According to DFT-PBEsol, the (001) facet of Zn3Hf2 (Cmcm) (4.2 Å film) has an E_vac − E_F of 4.1 eV.
At the DFT-HSE06 level, neutral H in an interstitial position in Zn2Co2Cr (I4/mmm) (25-atom cell, from the pure elements) (remark: doubtful: it includes the strain energy of another functional's geometry) shows an energy of formation of 0.1 eV.
At the DFT-r2SCAN level, a neutral La vacancy defect (site 2 of 5) in AlYLa14 (P4/mmm) (32-atom cell, from the pure elements) shows an energy of formation of 1.6 eV.
At the DFT-PBEsol level, Sc5GeTe5 (C2/m) shows a Debye temperature (elastic) of 294.2 K.
According to DFT-r2SCAN, S substituting for Se (3-fold site) in Sb3Se4 (R-3m) (1 in 16) has a DOS near E_F (about ±0.4 eV) of 0.390 states/eV per atom.
According to DFT-r2SCAN, the (101) facet of RhTa (P4/mmm) (9.1 Å film) (remark: doubtful: the cells may differ in a second way, such as a distortion that only some of them made, so their differences needn't come from the stated change) has a surface energy per unit area of 2.5 J/m2.
According to GAM, a N-for-S substitution in Mn2CuS4 (Fd-3m) (6.25% N) has a DOS near E_F (about ±0.4 eV) of 0.439 states/eV per atom, a spin polarisation of the electronic states near the Fermi level of 39.25 %, a total spin moment m_s of the cell of 26.39 μB and a largest local spin magnetic moment μ_spin of 3.479 μB.
At the DFT-r2SCAN level, Ga substituting for Zn (site 2 of 3) in Ba2Zn4In3Sn (C222) (1 in 12) shows a lattice constant a of 6.645 angstrom, a unit-cell parameter b of 6.656 angstrom, a c-axis lattice parameter of 11.55 angstrom, an avg. dopant–NN distance (4 neighbors) of 2.785 angstrom and a relative change in volume per atom of 0.078 %.
At the DFT-r2SCAN level, the (100) facet of Pd2CaGeSi (I4mm) (4.2 Å film) shows an E_vac − E_F of 3.9 eV.
According to r2SCAN+D3(BJ), SnZrS4 (Pmc21) has a formation enthalpy of -1.2 eV per atom.
According to HSEsol, an isolated sheet of MgI2 (P3m1) (1 layer) has an electron affinity χ of 2.5 eV.
According to TM, a neutral Te-on-S antisite (site 2 of 2) in Mo3S3SeTe2 (Cm) (36-atom cell, from the pure elements) (remark: doubtful: it includes the strain energy of another functional's geometry) has an energy of formation of 1.1 eV.